Simulation summary

According to r2SCAN on HSE06 geometries, the titanium-nitrogen pair (Ti$_{\mathrm{Zr}}$–N$_{\mathrm{O}}$) in monoclinic ZrO$_{2}$ [P2$_{1}$/c] (charge 0, spin 1/2, on the O site with 3 Zr at a mean 2.09 Å, about C1 symmetry, nucleus: Zr with 6 O at 2.05 to 2.25 Å and 1 N at 2.18 Å, 2.18 Å from the atom with the most spin) (remark: hardly checked against measurements for such a metal; this charge is never the stable one; the isotropic part is numerically unsure by about 3 MHz; the isotropic part lacks core polarization; in a test radical the isotropic part was over 25% off the all-electron value) has a ⁹¹Zr isotropic hyperfine coupling constant of 12.2 MHz.
At the r2SCAN on HSE06 geometries level, Al on Hf's site next to W on Hf's site in HfZrO4 [Pc] (polar orthorhombic phase, Hf and Zr in alternate (001) planes, charge -2, spin 3/2, about C1 symmetry, nucleus: Zr with 7 O at 2.04 to 2.24 Å, 3.39 Å from the atom with the most spin) (remark: hardly checked against measurements for such a metal; the isotropic part is numerically unsure by about 3 MHz; the isotropic part lacks core polarization; in a test radical the isotropic part was over 25% off the all-electron value) shows a ⁹¹Zr isotropic hyperfine coupling constant of -5.52 MHz.